DFT results

- hydroxylated monoclinic ZrO$_2$(001) with 7.5 bridging OH per nm², etch step *Zr + *OH + HCl(g) + H2O(g) → *Zr-Cl + H2O(g) + H2O(g) (HCl turning OH into H2O, with H2O as the proton's relay), periodic slab with a lateral area of 1.07 nm²: rev-vdW-DF2//r2SCAN+rVV10 (remark: not checked against measurements; a better way to the gas may need less) energy required to desorb both gaseous products 1.74 eV
- wurtzite ZnO(0001) surface bearing 5.6 bridging OH groups per nm², etch step *Zn + *OH + HF(g) + NH3(g) → *Zn-F + H2O(g) + NH3(g) (HF turning OH into H2O, with NH3 as the proton's relay), periodic slab with a lateral area of 1.08 nm²: rev-vdW-DF2//r2SCAN+rVV10 (remark: not checked against measurements; a better way to the gas may need less; the polar slab has an unscreened field) energy required to desorb both gaseous products 1.83 eV